NaAlAsI (space group Fmmm) by PBE → longest Na bond length in the first coordination shell 3.517 Å
NaYIr5Ag5 (space group Cmm2), at 9 GPa by PBEsol → longest Na bond length in the first coordination shell 2.946 Å, dilatation ΔV/V -5.871 %
Na<sub>6</sub>Cl<sub>5</sub>Br (space group Cmmm), -1.5% (010) biaxial strain by PBE → longest Na bond length in the first coordination shell 2.982 Å, (010) out-of-plane strain 0.753 %
sodium oxide (Na<sub>2</sub>O) (space group Pnma), under uniaxial strain of +1% in the [100] direction by PBE → longest Na bond length in the first coordination shell 2.517 Å, average lateral strain -0.250 %
Na<sub>2</sub>CuF<sub>4</sub> (space group P2<sub>1</sub>/c), under uniaxial strain of +1% in the [010] direction by PBE → longest Na bond length in the first coordination shell 2.734 Å, average lateral strain -0.336 %
NaLuTi2O6 (space group Amm2), at 5 GPa by PBE → longest Na bond length in the first coordination shell 2.706 Å, dilatation ΔV/V -3.885 %
orthorhombic sodium hydroxide by PBE → longest Na bond length in the first coordination shell 2.446 Å
Na5Cl3I2 (space group C2/m), +1% biaxial strain in the (001) plane by PBE → longest Na bond length in the first coordination shell 3.262 Å, (001) out-of-plane strain -0.736 %
NaLiCo2O4 (space group Pmm2), -2.4% uniaxial strain along [001] by PBEsol → longest Na bond length in the first coordination shell 2.287 Å, average lateral strain 0.461 %
Na₂HgGeO₄ (space group Pmm2, #25), at a pressure of 1.5 GPa by PBEsol → longest Na bond length in the first coordination shell 2.378 Å, dilatation ΔV/V -1.381 %
Na<sub>8</sub>Ti<sub>3</sub>SnO<sub>12</sub> (space group C2), at p = 4 GPa by PBEsol → longest Na bond length in the first coordination shell 2.508 Å, dilatation ΔV/V -3.775 %
Na2CO3 (space group C2/m), +2% biaxial strain in the (010) plane by r2SCAN → longest Na bond length in the first coordination shell 3.216 Å, (010) out-of-plane strain -1.064 %
Na<sub>4</sub>Cr<sub>4</sub>PAs<sub>3</sub> (space group Pmm2) by PBEsol → longest Na bond length in the first coordination shell 3.619 Å
Ag2Na2Cl3Br (space group Pmm2), +1.6% biaxial strain in the (001) plane by PBE → longest Na bond length in the first coordination shell 2.997 Å, (001) out-of-plane strain -1.521 %
Na<sub>3</sub>ScAs<sub>2</sub> (space group Cmmm) by PBEsol → longest Na bond length in the first coordination shell 2.954 Å
sodium ferrite (NaFeO<sub>2</sub>) (space group C2/m), under uniaxial strain of +1% in the [001] direction by PBEsol → longest Na bond length in the first coordination shell 2.394 Å, average lateral strain -0.173 %
Na<sub>2</sub>FBr (space group Pmmn) by PBE → longest Na bond length in the first coordination shell 2.496 Å
thenardite (sodium sulphate), under uniaxial strain of +3% in the [100] direction by LDA → longest Na bond length in the first coordination shell 2.434 Å, average lateral strain -0.776 %
KNaTiO3 (space group C2/c), +1.5% uniaxial strain along [010] by PBEsol → longest Na bond length in the first coordination shell 2.328 Å, average lateral strain -0.343 %
NaY<sub>2</sub>ScS<sub>4</sub> (space group C2/m), under uniaxial strain of -1.5% in the [010] direction by PBE → longest Na bond length in the first coordination shell 2.777 Å, average lateral strain 0.418 %
Na<sub>9</sub>Sn<sub>4</sub> (space group Cmcm), +3% (001) biaxial strain by r2SCAN → longest Na bond length in the first coordination shell 4.119 Å, (001) out-of-plane strain -0.241 %